Computed values

amorphous InGaZnO$_{4}$ cooled from the melt at 3 K/ps, O atom (bonded to 3 In and 1 Zn; 3.69 Å from the defect) at interstitial H (charge -1; as H on metal; nearest metals Zn at 1.8 Å, In at 2.0 Å, Zn at 2.1 Å, Ga at 3.1 Å and Ga at 3.4 Å) by HSE06 on r²SCAN geometries (remark: such values missed their lab check; a learned potential made the glass; usually not the lowest form at this charge; includes a lasting rearrangement of the glass) => ¹⁷O C_Q 2.67 MHz